First-principles data

Crystal, Space group, Case, Functional, Remark, Result
interstitially incorporated O2 molecule in amorphous InGaZnO4 prepared by melt quenching at 270 K/ps, -, "void-adjacent site whose q = 0 configuration is triplet O2 bound end-on to In, O–In = 2.59 Å, distal O not metal-bound", r2SCAN meta-GGA, "a learned potential made the glass; not checked against measurements, and a related check on crystals missed; one site in one model", transition level ε(-1/0) measured down from the CBM 0.83 eV
TaH3Cp2 adsorbed on Si-terminated TaSi2(10-12), -, -, optB88-vdW//rev-vdW-DF2, the same calculation in rev-vdW-DF2 missed its lab check on binding energies, "adsorption Gibbs free energy ΔG_ads(T, p) at T = 200 °C and p = 10 Pa, harmonic approximation -0.05 eV; adsorption Gibbs free energy ΔG_ads(T, p) at T = 300 °C and p = 10 Pa, harmonic approximation 0.23 eV; adsorption Gibbs free energy ΔG_ads(T, p) at T = 400 °C and p = 10 Pa, harmonic approximation 0.51 eV"
bare NiAl(110) surface, -, "Cl atom (bonded to Hf, and to Al of the surface; one of 4 alike) of intact adsorbed HfCl4, coverage 1.08 × 10¹⁴ cm⁻²", r2SCAN+rVV10, -, Cl-Hf bond distance 2.45 angstrom; Cl–Al(surf) bond length 2.60 angstrom; vertical distance above the highest heavy atom of the adsorbate-free surface 2.7 angstrom
reaction Al(dmap)(CH3)2* → Al(CH3)2* + dmap* on Al-terminated θ-CuAl2(001), -, dmap: 1-dimethylamino-2-propoxide, harmonic transition-state theory on optB88-vdW//rev-vdW-DF2, the same calculation in rev-vdW-DF2 missed its lab check on barriers, "lg(k_fwd/s⁻¹) at 200 °C 1.6; lg(k_fwd/s⁻¹) at 300 °C 3.5; lg(k_fwd/s⁻¹) at 400 °C 4.8; lg(k_rev/s⁻¹) at 300 °C, site-normalised, unit coverages 6.5; log10 γ at 300 °C, γ = reaction probability per gas-surface collision -0.4"
AlCl(NH2) → Al(NH2) + Cl (gas phase), -, -, PBE0-D3(BJ)//ωB97X-D3(BJ), not checked against measurements, bond dissociation energy (BDE) at 0 K 3.42 eV
tetragonal WSi2 (tungsten disilicide), I4/mmm, Mg_i center, optB86b-vdW on r2SCAN geometries, not checked against measurements; may not be converged with the cell's size; it pushes an atom of Si off its site, impurity formation energy of Mg with μ_Mg = E_bulk(Mg) 6.39 eV
hydrogen replacing one host atom in the outermost plane of the iridium (111) surface, -, "H sits at the side of the vacancy, whose formation is included", rev-vdW-DF2, -, vertical position of H above the clean surface's outermost atoms 0.90 angstrom; shift of H from its lattice site 1.91 angstrom; minimum H–Ir interatomic distance 1.80 angstrom; net Bader charge of H -0.12 e; maximum host-atom displacement Δr_max 0.05 angstrom
CH3C(O)2CHC(CH)O adsorbed on Ru(10-15), -, -, rev-vdW-DF2, this method missed its lab check, "E_form (ref. CH4(g), H2O(g), H2(g)) 4.04 eV"
gas-phase dissociative electron attachment e⁻ + Sn(OMe)3 → Sn(OMe)2 + OCH3⁻, -, -, CCSD(T)//ωB97X-D3(BJ), not checked against measurements, reaction threshold energy from thermochemistry at 0 K -0.31 eV
amorphous HfO2 with 6.7 OH/nm², -, "reaction Hf(NMe2)4 → HfC8H24N4(H)* (in which the surface's O-H bond parts, with what it took from the surface in brackets; Hf(NMe2)4 = tetrakis(dimethylamido)hafnium) at a full inhibitor layer of hexamethyldisilazane (bound by SiMe3(NHSiMe3) + H* → SiC3H9* + SiC3H11N; 2.5 per nm²), A = 1.19 nm² per cell", ωB97M-V//r2SCAN+rVV10, not checked against measurements; one patch of a glass that a learned potential made, "transition-state energy referenced to the reactants at infinite separation -0.51 eV; activation barrier relative to the adsorbed state 0.40 eV; ΔETS, inhibited minus uninhibited surface, each at its best site 2.13 eV"
diffusion of the pair of substitutional Cu and a vacancy on N sites along the Σ3 (112)[1-10] symmetric tilt grain boundary in rock-salt TiN, -, -, r2SCAN meta-GGA, not checked against measurements, migration energy along [1-10] 2.68 eV
Zn/V co-substituted wurtzite AlN with cation-site fractions of 4.17% Zn and 2.08% V, -, "no applied stress, one quasirandom Al45Zn2VN48 supercell, single-domain homogeneous reversal by way of the h-BN-type structure", r2SCAN+rVV10, not checked against measurements, "polarisation switching barrier 213.8 meV per formula unit; reaction energy of polarization switching, E_final − E_initial, without dopant rearrangement 1.3 meV per formula unit; half the switched polarization along c 134.4 μC/cm2"
amorphous indium gallium zinc oxide with an atomic ratio of In:Ga:Zn = 1:3:6, -, "O atom (of a hydroxyl; neighbours Ga at 2.01 Å (which has 4 O), Zn at 2.07 Å (4 O), In at 2.27 Å (5 O); H at 1.013 Å; 1.01 Å from the defect) at interstitial H (charge +1; as a hydroxyl; nearest metals Ga at 2.4 Å, In at 2.6 Å, In at 2.6 Å, Zn at 2.7 Å and Zn at 2.9 Å), broadening of 1 eV, energy axis shifted so the ZnO peak matches experiment", r2SCAN with a full core hole, such values missed their lab check; a learned potential made the glass, "O K-edge absorption onset at a cross section of 0.25 Mb 533.48 eV; normalized first moment of the O K-edge XAS spectrum over 528–548 eV 539.67 eV; E_peak (O K-edge XAS, peak 1 of 2) 535.3 eV; position of the 2nd of 2 oxygen K-edge absorption peaks 539.0 eV"
sinoite (disilicon dinitride oxide), -, "Zn_Si center, charge +1, spin 3/2, about C1 symmetry, nucleus: N with 2 Si at 1.74 to 1.75 Å and 1 Zn at 1.97 Å, with the most spin, mean of 2 alike", r2SCAN on HSE06 geometries, not fully relaxed; in a test radical the isotropic part was over 25% off the all-electron value, ¹⁴N Fermi contact hyperfine constant 17.8 MHz; nitrogen-14 anisotropic hyperfine parameter (A∥ − a)/2 11.6 MHz
SiHCl3 adsorbed on Si-terminated hexagonal MoSi2(10-11), -, -, detailed balance with unit sticking on rev-vdW-DF2, this method missed its lab check on binding energies, common logarithm of the desorption rate coefficient k_des in s⁻¹ at 200 °C 12.1; common logarithm of the desorption rate coefficient k_des in s⁻¹ at 300 °C 12.7; common logarithm of the desorption rate coefficient k_des in s⁻¹ at 400 °C 13.0
the aqueous half-reaction [Ru(NO3)(H2O)5]²⁺ + e⁻ ⇌ [Ru(NO3)(H2O)5]⁺, -, "ligand, in any protonation state: nitrate", ωB97M-V/SMD//B3LYP-D4 with 12 explicit outer waters, the method's mean absolute error on like measurements is 0.19 V, standard reduction potential vs. SHE 0.40 V
gaseous CHBr2, -, name: dibromomethyl radical, r2SCAN-D4//ωB97X-D3(BJ), -, ionization energy (adiabatic) 8.12 eV
β-gallium oxide, -, "Ni_Ga center, charge -1, spin 1, on the Ga site with 6 O at a mean 2.00 Å, about Cs symmetry, nucleus: O with 3 Ga at 1.84 to 2.03 Å and 1 Ni at 2.13 Å, 2.13 Å from the atom with the most spin, mean of 2 alike", HSE06 hybrid DFT, -, a_iso(¹⁷O) -19.0 MHz; ¹⁷O axial hyperfine parameter b with A∥ = a + 2b -3.94 MHz; ¹⁷O NQCC -3.05 MHz; EFG asymmetry (Vxx − Vyy)/Vzz 0.78; site spin magnetisation (Voronoi-cell integration) 0.036 electrons; s-projected spin magnetization within the atom's PAW sphere 0.004 electrons
"Si(100) (2×1) surface with two H per dimer, one on each dimer atom", -, "reaction Si-H* + SiCl4 → Si-SiCl3* + HCl (ligand exchange on a hydrogen-ended surface), A = 1.18 nm² per surface cell", transition-state theory on r2SCAN+rVV10, not checked against measurements, "lg(k/s⁻¹), adsorbed state → TS, at 300 °C -4.4; lg(k/s⁻¹), adsorbed state → TS, at 400 °C -1.8"
amorphous SiO2 with 4.1 OH/nm², -, "reaction O-H* + Hf(NMe2)4 → O-Hf(NMe2)3* + HNMe2 (Hf(NMe2)4 = tetrakis(dimethylamido)hafnium) at a full inhibitor layer of dichlorodimethylsilane (bound by SiMe2Cl2 + H* → SiC2H6Cl* + HCl; 2.8 per nm²), less one molecule per cell,, A = 1.45 nm² per cell", ωB97M-V//r2SCAN+rVV10, not checked against measurements; one patch of a glass that a learned potential made; the slab has a lower form, "reaction energy before product desorption, relative to the separated reactants -2.13 eV; net reaction energy with reactants and products at infinite separation -1.37 eV"
cubic Rh (rhodium), Fm-3m, "close-packed step with a triangular microfacet (type B) between (111) terraces, one atomic layer in height, derived from (221) without reconstruction, steps separated by terraces of width 7.7 Å", r2SCAN+rVV10 on rescaled PBEsol geometries, "this method missed its lab check; run without spin, though a magnetic state lies lower", E_step per period along the step 502 meV; ledge energy per unit length 187.2 meV/Å
gas-phase electron-impact dissociative ionization C2H5Br + e⁻ → CH3⁺ + CH2Br + 2e⁻, -, parent molecule: bromoethane, ωB97M-V//ωB97X-D3(BJ), -, reaction threshold energy from thermochemistry at 0 K 13.57 eV
cubic yttrium oxide, Ia-3, Si_O center, r2SCAN with HSE06 band edges, an unsure finite-size correction, zero-phonon transition energy for hole capture by the q = +3 defect 3.25 eV; reorganisation energy λ for hole capture by a centre of charge +3 0.97 eV; mean phonon energy Eph for capture of a hole by the +3 charge state 53 meV; lower bound on the Huang–Rhys factor S for hole capture in charge state +3 18.5; classical hole capture barrier (q = +3) 1.34 eV; full width at half maximum of the emission band at room temperature for hole capture at charge +3 0.61 eV
Mo(111) slab with a single Si-for-Mo substitution at 5.2 Å depth, -, -, BEEF-vdW on rescaled rev-vdW-DF2 geometries, the same calculation in rev-vdW-DF2 missed its lab check on pure metals, Si_Mo defect formation energy with chemical potentials from solid Si and solid Mo -0.11 eV